Calculations on 2-atom Sn nucleus on H-terminated Si(111) (1 H per top Si) (lowest-energy geometry found, no chemical reaction with the support) with rev-vdW-DF2 (remark: the same calculation in r2SCAN+rVV10 missed its lab check; rests on an intact structure that is metastable against reacting with the surface) yield a per-atom dissociation energy of the supported cluster into isolated adatoms of 0.89 eV and an E_detach (one atom to an isolated adatom) of 1.77 eV. With transition-state theory on ωB97M-V//r2SCAN+rVV10, we obtain for the reaction O-Si(nPr)(OMe)2* + H2O → O-Si(nPr)(OH)(OMe)* + MeOH (co-reactant's ligand exchange; following O-H* + Si(nPr)(OMe)3 → O-Si(nPr)(OMe)2* + MeOH; the grafted Si is bonded to one O of the surface) on α-cristobalite SiO2(101) with 4.9 single silanols per nm² (1.63 nm² cell) (remark: r2SCAN+rVV10 missed its lab check on barriers; a higher saddle may lie on the way) a common logarithm of the barrier-crossing frequency per free site, in s⁻¹, from the gas at 1 Torr and 100 °C of -10.0, a common logarithm of the barrier-crossing frequency per free site, in s⁻¹, from the gas at 1 Torr and 200 °C of -7.8, a common logarithm of the barrier-crossing frequency per free site, in s⁻¹, from the gas at 1 Torr and 300 °C of -6.3, a common logarithm of the barrier-crossing frequency per free site, in s⁻¹, from the gas at 1 Torr and 400 °C of -5.3, a common logarithm of the rate constant in s⁻¹ for the adsorbed reactant to cross the barrier at 100 °C of -6.7 and a common logarithm of the rate constant in s⁻¹ for the adsorbed reactant to cross the barrier at 200 °C of -2.9. With LAK on r2SCAN geometries, we obtain for an O atom (bonded to 1 In, 1 Ga and 2 Zn; 3.62 Å from the defect) at interstitial H (charge +1; as a hydroxyl; nearest metals In at 2.5 Å, Zn at 2.6 Å, In at 2.6 Å, Zn at 2.7 Å and Ga at 2.9 Å) in amorphous InGaZnO4 of low density (5.53 g/cm³) (remark: such values missed their lab check; a learned potential made the glass; includes a lasting rearrangement of the glass) a nuclear quadrupole coupling constant C_Q of ¹⁷O of -2.62 MHz. With DFT (r2SCAN), we obtain for V_O + 2 H near the a-SiO₂/a-InGaZnO₄ interface (at a depth of 1.6 Å in amorphous SiO₂ from interface 1) (remark: one site in one model; the passivant doesn't stay bonded at the defect; includes a wider rearrangement of the stack; its depth differs with its charge; the same calculation in HSE06 missed its lab check) a trap energy E_T − E_V for the +4/+2 transition, with respect to the a-InGaZnO₄ valence band of 1.38 eV. With r2SCAN-D4//ωB97X-D3(BJ), we obtain for the gas-phase dissociative ionization e⁻ + MoO(OH) → Mo(OH) + O⁺ + 2 e⁻ (remark: not checked against measurements) a thermochemical onset at 0 K of 20.37 eV. With HSE06 on r2SCAN geometries, we obtain for a Ga atom (bonded to 5 O; 3.96 Å from the defect) at interstitial H (charge -1; as H on metal; nearest metals Ga at 1.7 Å, In at 2.0 Å, In at 2.7 Å, Ga at 3.0 Å and In at 3.6 Å) in amorphous In-Ga oxide (In:Ga = 1:1) (remark: such values missed their lab check; a learned potential made the glass; usually not the lowest form at this charge) a NQCC C_Q for Ga-71 of 20.0 MHz. With PBE0-D3(BJ)//ωB97X-D3(BJ), we obtain for gas-phase PFBr₂ fragmenting into PFBr and atomic bromine (remark: not checked against measurements) a bond dissociation energy D_0 of 2.77 eV. Calculations on the 11 non-hydroxyl O atoms (those within 4 Å of the defect) at interstitial H (charge -1; as a hydroxyl; nearest metals Zn at 2.4 Å, Ga at 2.5 Å, In at 2.5 Å, In at 3.0 Å and Ga at 3.2 Å) in In-Ga-Zn oxide (amorphous, 2:2:1 metal atomic ratio) with DFT (r2SCAN) (remark: not checked against measurements; a learned potential made the glass; it may ionize in a larger cell; metals trap two of the electrons, and in HSE06 such forms are almost never as stable as charge +1; without the cell's charged background, about 0.2 eV higher per unit of positive charge) yield a mean initial-state ΔE_B(O 1s) relative to the same atoms with no defect of -0.11 eV. With DFT (r2SCAN), we obtain for an O vacancy holding one H in amorphous In-Ga-Zn oxide (In:Ga:Zn = 2:1:1) (charge 0, with H bonded to In at 1.81 Å, In at 2.11 Å, and 2.63 Å from the nearest O) (remark: a learned potential made the glass) a Q_B(H) of -0.41 e. With transition-state theory on optB88-vdW//r2SCAN+rVV10, we obtain for the reaction OH* + iPrOH → OiPr* + H2O (iPrOH = isopropanol) on amorphous HfO₂ with 6.7×10¹⁴ OH/cm² (1.19 nm² surface unit cell, gas-phase pressure of 10 Pa) (remark: r2SCAN+rVV10 missed its lab check on sticking probabilities; one patch of a glass that a learned potential made) a log₁₀ of the net reaction rate per surface site (s⁻¹) at 150 °C, side reactions ignored of 3.9, a log₁₀ of the net reaction rate per surface site (s⁻¹) at 250 °C, side reactions ignored of 4.2, a log₁₀ of the net reaction rate per surface site (s⁻¹) at 350 °C, side reactions ignored of 4.0 and a log₁₀ of the net reaction rate per surface site (s⁻¹) at 450 °C, side reactions ignored of 3.9. Calculations on a free-standing (110) film of 7 cation layers cut from monoclinic (P21/c) ZrO2 (bare) with r2SCAN+rVV10 (remark: not checked against measurements; the k-mesh can miss a band edge) yield a bulk-based electron affinity of the surface with the higher vacuum level of 2.03 eV and an electron affinity from the bulk CBM at the surface with the lower vacuum level of 1.97 eV. Calculations on a free-standing 0.43 nm thick (112) film of TaP [I41md] (4 atomic layers, unlike faces with the top one Ta-terminated, 300 K, current along [1-10]) with PBEsol + non-self-consistent spin-orbit coupling on rescaled r2SCAN geometries (remark: not checked against measurements; very sensitive to the Fermi level) yield a Sharvin conductance per unit width with E_F shifted by -0.2 eV of 2.86 G₀/nm, a Sharvin conductance per unit width with E_F shifted by -0.1 eV of 1.40 G₀/nm, a Sharvin conductance per unit width with E_F shifted by +0.1 eV of 1.07 G₀/nm and a Sharvin conductance per unit width with E_F shifted by +0.2 eV of 1.89 G₀/nm. Calculations on the gas-phase reaction SeH(SH) → SeH + SH with a collision-limit estimate on ωB97M(2)//PBE0-D3(BJ) (remark: not checked against measurements) yield a log10 of an upper bound on the high-pressure rate constant in s⁻¹ at 200 °C of -9.6, a log10 of an upper bound on the high-pressure rate constant in s⁻¹ at 300 °C of -5.1 and a log10 of an upper bound on the high-pressure rate constant in s⁻¹ at 400 °C of -1.9. Calculations on the reaction SiH3CH3(g) → SiH2CH3* + H* (dissociative adsorption) at the two atoms of one dimer (bare Ge and bare Ge) on Cl-terminated Ge(001)-(2×1) except at the reaction site (cell cross-section 2.56 nm² parallel to the surface) with rev-vdW-DF2//r2SCAN+rVV10 (remark: not checked against measurements) yield an energy of adsorption before reaction, with negative values for bound states of -0.82 eV and an overall reaction energy, from the separated reactants to the product of -1.40 eV. With r2SCAN+rVV10//rev-vdW-DF2, we obtain for CH₃C(CH₂)NC(CH₃)NC(CH₃)CH₃(ads) → CH₃C(CH₂)NC(CH₃)NC(CH₂)CH₃(ads) + H(ads) on Ni-terminated δ-Ni₂Si(100) (axes b < a < c) (remark: the same calculation in rev-vdW-DF2 missed its lab check) a transition-state energy relative to the adsorbed reactant of 0.33 eV and a transition-state energy relative to the gas-phase reactant of -3.02 eV. With TASK on r2SCAN geometries, we obtain for the P-4m2 phase of Si₃Ge with antimony substituted for 0.694% of its silicon atoms (2.5×10²⁰ dopants per cm³) (ordered alloy, periodic array of neutral dopants, site beside 2 Si and 2 Ge, at the undoped r2SCAN lattice, site symmetry mm2, no spin-orbit coupling) (remark: not checked against measurements; another form is close in energy, and other methods may prefer it) an electron Fermi energy (E_F − E_c) from the unperturbed host band structure at the same carrier concentration of 0.297 eV and a Fermi-level density of states N(E_F) for the same number of electrons in rigid host bands of 2.2e+21 per eV per cm³. Calculations on a Si DB (back bonds: 2 Ge, 1 O) near the HfO₂/SiO₂/Si₀.₇₅Ge₀.₂₅(001) interface (Si₀.₇₅Ge₀.₂₅ pseudomorphic to Si) (0.4 Å into the Si0.75Ge0.25 from interface 4, the lower (001) face of Si0.75Ge0.25 against SiO2, total charge +1, reaction: Si-H + H on an anion → bare Si + H2) with DFT (r2SCAN) (remark: one path at one site in one model; the reactants have a lower arrangement; only H's modes are counted; the same calculation in HSE06 missed its lab check) yield a ZPE correction to the forward barrier (H) of -0.200 eV, a ΔE_ZPE‡ (forward, D) of -0.141 eV, a ZPVE correction to the reverse reaction barrier with H of -0.051 eV, a zero-point vibrational energy correction to the reverse activation barrier, deuterium isotope of -0.036 eV, a change in reaction energy due to zero-point energy, for hydrogen of -0.148 eV and a reaction-energy shift from zero-point motion for ²H of -0.105 eV. With transition-state theory with Eckart tunneling on ωB97M-V//ωB97X-D3(BJ), we obtain for the homogeneous gas reaction in which SiH₂Cl₂ and SiH₃N(CH₃)₂ swap ligands to yield SiHCl₂N(CH₃)₂ and SiH₄ (remark: not checked against measurements; part of the path wasn't followed, so the barrier may be higher) a log10 of the high-pressure-limit rate constant (cm³ molecule⁻¹ s⁻¹) at 100 °C of -26.2, a log10 of the high-pressure-limit rate constant (cm³ molecule⁻¹ s⁻¹) at 200 °C of -24.0, a log10 of the high-pressure-limit rate constant (cm³ molecule⁻¹ s⁻¹) at 300 °C of -22.5 and a log10 of the high-pressure-limit rate constant (cm³ molecule⁻¹ s⁻¹) at 400 °C of -21.5. With rev-vdW-DF2, we obtain for MoOCl₄* dissociation to MoOCl₃* + Cl* on B/Mo(110) with 23.2 B atoms/nm² (1.12 nm² of surface per periodic cell) (remark: this method missed its lab check on clean surfaces' barriers; it binds differently on the clean surface; the clean surface's value is doubtful) a transition-state destabilization relative to the clean surface, both energies referenced to the gas (positive = less stable) of 4.27 eV. With DFT (PBEsol), we obtain for rutile TiO₂ with 1 Ti replaced by Zr in a supercell of 8 formula units ((001) epilayer with -2% strain along both in-plane directions, space group C2/m, axes as in undistorted rutile, ordered a ≤ b) (remark: not checked against measurements; functionals disagree on whether it's polar; undoped rutile TiO2 comes out much too soft; includes local shifts around the defects) a formal-charge ionic polarization of 0.0 μC/cm². With ωB97M-V/SMD//B3LYP-D4, we obtain for intermediate 2 of the aqueous Si(NH₂)₃-N(CH₃)SiH₃ + H₃PO₄ reaction (Si-N bond breaking, cluster model of SiCN) (3 further explicit waters, etchant at 1 mol/L, associative path; at this point: adduct) a Wiberg bond order between the central Si and the leaving N of 0.46, a net atomic charge of the silicon centre from intrinsic atomic orbitals of 1.74 e, an IAO partial charge of the leaving nitrogen atom of -0.78 e and a Si–O Wiberg index for the newly created bond of 0.70. Calculations on gaseous F3NO⁺ (doublet, in loosely held pieces, cation of: trifluoramine oxide) with ωB97X-D3(BJ) yield a distance between N and O of 1.126 Å and a closest N-F distance of 1.297 Å. Calculations on a Zn atom (bonded to 4 O; to 5 O without the defect; 3.96 Å from the defect) at an O vacancy holding two H (charge 0; as two H on metals; the missing O was bonded to 1 In, 1 Ga and 2 Zn; nearest metals Ga at 1.8 Å, Zn at 1.8 Å, Zn at 2.5 Å, In at 2.9 Å and Zn at 3.5 Å) in In-Ga-Zn oxide (amorphous, 1:3:6 metal atomic ratio) with DFT (r2SCAN) (remark: such values missed their lab check; a learned potential made the glass; includes a lasting rearrangement of the glass) yield a ⁶⁷Zn quadrupole coupling constant (C_Q) of 19.5 MHz and an EFG tensor asymmetry of 0.58. Calculations on an O atom (in Cl3HMoO; bonded to H and Mo; accepting an H bond from O) of the adsorbed product of the step O-MoCl4* + H2O → O-MoCl3(OH)* + HCl (earlier: MoCl5 binds at O-H and loses Cl as HCl) on hydroxylated α-Al₂O₃(0001) slab carrying 15.3 bridging OH groups per square nanometer of surface (areal coverage of 0.73 per square nanometer) with HSE06 ΔSCF on r2SCAN+rVV10 geometries (remark: not checked against measurements; the product may have lower forms) yield an O 1s BE shift from O with 2 bonded H neighbors in H₂O vapor of -4.22 eV. Calculations on YNi2 [Fd-3m] (r2SCAN structure) with HSE06 + Boltzmann transport with a constant mean free path (remark: the same calculation in r2SCAN missed its lab check; the mean Hall coefficient's sign depends on the scattering that is assumed) yield an ordinary R_H (295 K, B → 0) of -4.26 ×10⁻¹⁰ m³/C. With ωB97M-V//PBE0-D3(BJ), we obtain for gaseous V(SMe)4 a multiplicity of the most stable spin state of 2. With DFT (r2SCAN), we obtain for near-interfacial nitrogen vacancy in the Si₄O₅N₂/Si(001) system (0.6 Å into the Si from interface 1, at a site bonded to 3 Si, Fermi level at the VBM of Si, against N2 molecules) (remark: one site in one model; not checked against measurements) a ΔE_f, charge state +1 of 3.08 eV and a ΔE_f, charge state -1 of 3.16 eV. Calculations on a surface Ir atom (bonded to H and 9 Ir, and to C of the adsorbate; level with the adsorbate-free surface's top heavy atom) beside intact adsorbed RuCp2 on clean Ir(111) (areal coverage of 0.98 per square nanometer) with RPBE ΔSCF on r2SCAN+rVV10 geometries (remark: its lab check passed, but had no case like this; partly dissociated, with a bond stretched by over 18%; at best metastable, as a reacted form is lower) yield a BE(Ir 4f7/2) relative to the Fermi edge with single-line experimental calibration of 60.53 eV and an Ir 4f7/2 relative binding energy (substrate line set to zero) of -0.28 eV. Calculations on orthorhombic LuIrGe [Pnma, no. 62] (r2SCAN-relaxed structure, b < a < c) with LAK yield a resistivity–mean free path product for transport along a, constant-λ approximation of 47.8 ×10⁻¹⁶ Ω m², a product of bulk resistivity and electron mean free path for current along b, with constant mean free path of 29.7 ×10⁻¹⁶ Ω m², a ρλ along the c axis at constant λ of 34.3 ×10⁻¹⁶ Ω m² and a ρ×λ figure of merit (constant mean free path, from the isotropic average of the conductivity tensor) of 35.8 ×10⁻¹⁶ Ω m². With CCSD(T)//ωB97X-D3(BJ), we obtain for dissociative electron ionisation of an isolated MoO₂Cl molecule into MoO₂⁺, atomic chlorine and 2 outgoing electrons (remark: not checked against measurements; some of this molecule's thresholds have a large triples correction) a thermochemical onset at 0 K of 13.06 eV. With r2SCAN+rVV10, we obtain for trimethyl(pyrrolidino)silane adsorbed on bare Ru(0001) (coverage 0.99 × 10¹⁴ cm⁻², molecular state) (remark: this method missed its lab check) an E_ads (negative for stable adsorption) of -1.51 eV. Calculations on a Zn atom (with a share of the trapped electrons; neighbours O at 1.97, 2.01 and 2.11 Å; nearest metal Ga at 2.57 Å; 3.63 Å from the defect) at interstitial H (charge -1; as a hydroxyl; nearest metals Zn at 2.4 Å, Zn at 2.5 Å, In at 2.7 Å, Zn at 2.8 Å and Zn at 3.3 Å) in In-Ga-Zn oxide (amorphous, 1:1:2 metal atomic ratio) with HSE06 ΔSCF on r2SCAN geometries (remark: not checked against measurements; a learned potential made the glass; metals trap two of the electrons, and in HSE06 such forms are almost never as stable as charge +1; includes a lasting rearrangement of the glass; without the cell's charged background, about 0.2 eV higher per unit of positive charge) yield a Zn 2p chemical shift in binding energy, referenced to the average of all Zn sites in the defect-free film of 0.08 eV.